formula & space group & system & method & remark & result \\
\hline
Rb$_3$TcO$_4$ & #121 & +2% uniaxial strain along [100], other dimensions held & MACE-MPA-0 (machine-learned potential) & - & strain energy per atom 1.572 meV/atom; tension-positive uniaxial stress 1.079 GPa \\
PdIn$_2$ & #140 & - & WC & doubtful & DOS near E$_F$ (about ±0.2 eV) 0.376 states/eV per atom \\
MoNb$_5$Co$_4$Ni$_2$ & #44 & - & DFT-PBEsol & - & density ρ 9.251 g/cm³; ⟨d$_{NN}$⟩ 2.473 angstrom; a-axis length 4.218 angstrom; lattice parameter b 12.06 angstrom; c lattice constant 6.446 angstrom; mean distance between the molybdenum site and the 8 closest atoms 2.433 angstrom \\
Hf$_4$C$_2$AsS & #187 & - & MS-PBEl & - & 589 nm reflectivity 45.72 %; refractive index at a wavelength of 589 nm 2.914; k at 589 nm 2.481; refractive index at a wavelength of 193 nm 2.323; k at 193 nm 1.902 \\